DFT results

crystal & symmetry & system & functional & remark & result \\
\hline
ordered Hf$_{0.5}$Zr$_{0.5}$O$_2$ & #7 & substitutional W impurity at the Hf site (WHf), net magnetization 0 μB (q = +2), 1 μB (q = +1) & DD-r2SCAN & from an extrapolated curve; such barriers missed their lab check, and real ones can be far lower & classical capture barrier from the configuration-coordinate curves (electron capture at charge +2) 1.21 eV \\
Gd-doped monoclinic ZrO$_2$ (P21/c) with Gd on 6.25% of cation sites and charge-compensating vacancies on 1.56% of O sites & - & epitaxially strained to the (001) plane of the polar phase at 0% biaxial strain, in its own lowest-energy orientation, single Zr$_{30}$Gd$_2$O$_{63}$ SQS & r²SCAN & not checked against measurements & energy relative to the polar Pca21 film -29.6 meV per formula unit \\
the aqueous cleavage of the Si-O bond of Si(OH)3-OGa(OH)2(H2O) (a cluster model of a silicate of Ga) by acid hydrolysis with H3O⁺ & - & 3 further explicit waters, etchant at 1 mol/L, associative path & r2SCAN-D4/SMD//B3LYP-D4 & this method missed its lab check; the change with temperature is unreliable; the metal has fewer neighbors than in many solids, so may react far more easily than its film; the metal may hold too few waters; forms with a further bridge, which can be much lower, were left out & log10 of the Eyring rate per bond in s⁻¹ (80 °C, 1 mol/L of etchant) 3.4; log10 of the Eyring rate per bond in s⁻¹ (160 °C, 1 mol/L of etchant) 3.7 \\
amorphous HfO2 between TaN(001) electrodes with 4.8 more O per nm² & - & Hf atom (bonded to 7 O at 2.04 to 2.38 Å and 1 N at 2.36 Å; 2.5 Å into the amorphous HfO2 from the electrode's outer plane) in a stack & r2SCAN ΔSCF & atoms' shifts narrowly missed their lab check; one small model of the interface; the stack has a lower, rebuilt form; a final state screened by an electron from the metal, up to 1 eV under the poorly screened one; the oxide's binding energies are probably too high & difference of the Hf 4f binding energy from that of gaseous HfF4 (the solid's counted from the Fermi level, and the gas's from the vacuum level) -8.23 eV \\
orthorhombic Pca2_1 Hf$_{0.5}$Zr$_{0.5}$O$_2$ with La and Si on 12.5% and 6.25% of the cation sites and compensating V_O on 3.12% of the O sites & - & zero stress, single Hf$_{13}$Zr$_{13}$La$_4$Si$_2$O$_{62}$ SQS, single domain, axis 1 ∥ long axis, axis 3 ∥ P (fluorite reference) & LDA & not checked against measurements & piezoelectric constant e31 0.62 C/m²; piezoelectric constant e32 -0.78 C/m²; piezoelectric constant e15 0.32 C/m²; piezoelectric constant e24 0.80 C/m² \\
the gas-phase protolysis CuCl + HN(CH3)2 → Cu(N(CH3)2) + HCl & - & - & r2SCAN-D4//ωB97X-D3(BJ) & the same calculation in ωB97M-V missed its lab check on transition metals' reaction enthalpies & reaction enthalpy at 298 K 128.5 kJ/mol \\
gaseous InMe2(dmae) & - & dmae: 2-dimethylaminoethoxo & PBE0-D3(BJ) & - & dipole moment 4.35 D; HOMO energy -6.20 eV; calculated HOMO-LUMO gap 5.75 eV; zero-point energy 565.3 kJ/mol; standard entropy at 298 K 486 J/(mol K); harmonic wavenumber of the strongest infrared band 1157 cm-1 \\
gas-phase dissociation c-C4H2F4⁺ (rearranged) → C4H2F3⁺ (SMILES F[C]1C=CC1(F)F) + F & - & parent molecule: 3,3,4,4-tetrafluorocyclobutene & ωB97M-V//ωB97X-D3(BJ) & not checked against measurements & dissociation energy at 0 K 2.33 eV \\
reaction of adsorbed Zn(C2H5) with adsorbed RuF5 to form adsorbed Zn(C2H5)F and RuF4 on Ru(0001) & - & - & RPBE//rev-vdW-DF2 & further bonds break past the saddle & activation barrier from the separately adsorbed reactants 0.35 eV \\
amorphous SiO$_2$ with 4.1 × 10¹⁴ F atoms/cm² & - & reaction HfCl4 → HfCl3* + Cl* (opening one of the surface's Si-O bonds), 1.45 nm² supercell, gas pressure 10 Pa & transition-state theory on rev-vdW-DF2//r2SCAN+rVV10 & this method missed its lab check on sticking probabilities; one patch of a glass that a learned potential made; the slab has a lower form; with estimated vibrations & log10 of the rate constant of the reaction from the adsorbed state in s⁻¹ (250 °C) 1.3 \\
theta-alumina & - & W interstitial defect ($\mathrm{W_{i}}$), at the global minimum of its migration energy profile & HSE06 & a rival form or path lies close; not checked against measurements & relaxation volume (charge +2, Fermi level at the valence band top) 21.9 Å³; relaxation volume (charge +2, Fermi level at the conduction band bottom) 36.4 Å³ \\
adsorbed F$_2$ on bare Pt(111) & - & coverage 0.94 per nm², reacted: split into 2 × F (on Pt), 1 F-F bond opened & r2SCAN+rVV10 & - & net Bader charge on the adsorbate's original atoms -1.09 e; work function change on adsorption 0.74 eV \\
an isolated pair of neutral Na and Mg atoms & - & lowest electronic state found & scalar-relativistic r2SCAN & - & energy of the next electron configuration found above the lowest (1.6 Å apart) 0.10 eV; energy of the next electron configuration found above the lowest (1.8 Å apart) 0.03 eV; energy of the next electron configuration found above the lowest (2 Å apart) 0.18 eV; energy of the next electron configuration found above the lowest (2.2 Å apart) 0.36 eV; energy of the next electron configuration found above the lowest (2.4 Å apart) 0.52 eV; energy of the next electron configuration found above the lowest (2.6 Å apart) 0.68 eV \\
amorphous In-Ga-Zn-O (In:Ga:Zn = 5:1:6) & - & O atom (bonded to 2 In and 2 Zn at 1.99 to 2.19 Å), defect-free, melt-quenched sample 3 & r2SCAN with semicore states & such values missed their lab check; a learned potential made the glass; the sign means little, as η is near 1 & quadrupole coupling C_Q of ¹⁷O 3.25 MHz \\
two-atom system of uncharged B and Ag in free space & - & lowest electronic state found, relative to the separated-atom limit & scalar-relativistic r2SCAN & not checked against measurements & interaction energy (0.125 Å apart) 10715.0 eV; interaction energy (0.15 Å apart) 7780.8 eV; interaction energy (0.2 Å apart) 4605.3 eV; interaction energy (0.25 Å apart) 2924.0 eV; interaction energy (0.3 Å apart) 1921.7 eV; interaction energy (0.35 Å apart) 1307.9 eV \\
layered hexagonal AlN alloyed with La (8.33% of the cation sublattice), flat layers imposed & - & pinned to the wurtzite polymorph's (0001) surface mesh, biaxial in-plane strain of -1%, cation disorder from a single Al$_{44}$La$_4$N$_{48}$ SQS & PBEsol & not checked against measurements & lattice constant a 3.155 Å; lattice constant c 4.841 Å \\